Calculations on Al2VO5 [Cmcm] with derived from displacements and Berry phases for the dielectric response (r²SCAN+U) yield a mean frequency of the polar vibrations of 232 cm⁻¹. With derived from displacements and Berry phases for the dielectric response (r²SCAN+U), we obtain for In2VO5 [Pnma] a mean frequency of the polar vibrations of 241 cm⁻¹. Calculations on InCrCl6 [C2] with derived from displacements and Berry phases for the dielectric response (r²SCAN) yield a mean frequency of the polar vibrations of 160 cm⁻¹. Calculations on kambaldaite (NaNi4(CO3)3(OH)3·3H2O) with derived from displacements and Berry phases for the dielectric response (r²SCAN+U) yield a mean frequency of the polar vibrations of 188 cm⁻¹. Calculations on Y3MnO7 [C222_1] with derived from displacements and Berry phases for the dielectric response (r²SCAN) yield a mean frequency of the polar vibrations of 225 cm⁻¹. With derived from displacements and Berry phases for the dielectric response (r²SCAN), we obtain for Gd3Y13O24 [P1] a mean frequency of the polar vibrations of 308 cm⁻¹. With derived from displacements and Berry phases for the dielectric response (r²SCAN+U), we obtain for CaLaFeSbO6 [P1] a mean frequency of the polar vibrations of 189 cm⁻¹. With derived from displacements and Berry phases for the dielectric response (r²SCAN+U), we obtain for Li4FeSi2O7 [Cc] a mean frequency of the polar vibrations of 305 cm⁻¹. With derived from displacements and Berry phases for the dielectric response (r²SCAN+U), we obtain for MgNiGe2O6 [C2/c] a mean frequency of the polar vibrations of 324 cm⁻¹. With derived from displacements and Berry phases for the dielectric response (r²SCAN+rVV10), we obtain for Mg4MnS5 [I-4] a mean frequency of the polar vibrations of 330 cm⁻¹. With derived from displacements and Berry phases for the dielectric response (r²SCAN), we obtain for β-Gd2Mo3O12 [P-42_1m] a mean frequency of the polar vibrations of 152 cm⁻¹. Calculations on Li2NiW2O8 [P-1] with derived from displacements and Berry phases for the dielectric response (r²SCAN+U) yield a mean frequency of the polar vibrations of 278 cm⁻¹. With derived from displacements and Berry phases for the dielectric response (r²SCAN), we obtain for Zn3MnS4 [P3m1] a mean frequency of the polar vibrations of 274 cm⁻¹. With derived from displacements and Berry phases for the dielectric response (r²SCAN+U), we obtain for kagome-staircase Ni3V2O8 a mean frequency of the polar vibrations of 362 cm⁻¹. Calculations on Cs4FeMo3O12 [Cc] with derived from displacements and Berry phases for the dielectric response (r²SCAN+U) yield a mean frequency of the polar vibrations of 77 cm⁻¹. With derived from displacements and Berry phases for the dielectric response (r²SCAN+U), we obtain for SrBiMnFeO6 [R3] a mean frequency of the polar vibrations of 123 cm⁻¹. With derived from displacements and Berry phases for the dielectric response (r²SCAN+U), we obtain for double perovskite NiMnIn2O6 a mean frequency of the polar vibrations of 124 cm⁻¹. Calculations on KCaV2F9 [C222_1] with derived from displacements and Berry phases for the dielectric response (r²SCAN+U) yield a mean frequency of the polar vibrations of 108 cm⁻¹. With derived from displacements and Berry phases for the dielectric response (r²SCAN+U), we obtain for Ni2Co(PO4)2 [P2_1/c] a mean frequency of the polar vibrations of 325 cm⁻¹. Calculations on NiMnP2O7 [C2] with derived from displacements and Berry phases for the dielectric response (r²SCAN+U) yield a mean frequency of the polar vibrations of 124 cm⁻¹. Calculations on wurtzite-stannite Cu2MnSiS4 with derived from displacements and Berry phases for the dielectric response (r²SCAN) yield a mean frequency of the polar vibrations of 269 cm⁻¹. With derived from displacements and Berry phases for the dielectric response (r²SCAN+U), we obtain for post-perovskite Fe2O3 a mean frequency of the polar vibrations of 179 cm⁻¹. Calculations on BaSrNiWO6 [F-43m] with derived from displacements and Berry phases for the dielectric response (r²SCAN+U) yield a mean frequency of the polar vibrations of 145 cm⁻¹. Calculations on Fe3O4 [Cmcm] with derived from displacements and Berry phases for the dielectric response (r²SCAN+U) yield a mean frequency of the polar vibrations of 61 cm⁻¹. With derived from displacements and Berry phases for the dielectric response (r²SCAN+U), we obtain for ZnFeRhO4 [Imma] a mean frequency of the polar vibrations of 223 cm⁻¹.